Calculated properties

When Ta2Ti3Ir in R-3m, no. 166 is calculated with SevenNet-0 (machine-learned potential), the C44 is 42.13 GPa, the Hill-averaged Poisson ratio is 0.409, the speed of sound (longitudinal, polycrystalline) is 4.253 km/s, the transverse acoustic velocity vT in polycrystalline form is 1.671 km/s and the Debye characteristic temperature from elastic data is 218.7 K.

We ran SevenNet-l3i5 (machine-learned potential) on ordered Cd0.5Hg0.5Se0.25S0.5Te0.25 in Pm, no. 6 (remark: without LO-TO splitting) and found that its highest phonon wavenumber at q = 0 (without LO–TO splitting) is 241 cm^-1.

When PbCd4SeTe4 in I4/mmm, no. 139 is calculated with r2SCAN, the calculated E_gap is 0.00 eV.

When SrSn3S4 in R-3m, no. 166 is calculated with HSE06, the calculated smallest direct gap is 0.597 eV.

When Sn3S4Se2 in C2/m (-1.5% uniaxial strain along [010]) is calculated with HSE12, the calculated E_gap is 1.70 eV.

When AlAsO4 in I-4, no. 82 is calculated with PBEsol, the softest optical mode frequency at q = 0 (negative if unstable) is 135.2 cm^-1.

We ran HSE12s on Au2AgIn2Sn in P-4m2 (-2.25% biaxial strain in the (001) plane) and found that its calculated E_gap is 0.00 eV.

When ordered Zr0.5Ti0.5SeS2 in Pm, no. 6 is calculated with GFN1-xTB (tight binding) (remark: doubtful: it relaxed to a cell whose proportions differ from the given one's by over 8%), the mean atomic volume is 18.0 Å³/atom.